Simulation summary

RPBE run on 2H-WSe2, V_W-O_Se associate, 2H polytype, at the measured lattice, charge -3, Cs symmetry finished: mean O–W distance (defect O to 2 W neighbours) = 1.969 Å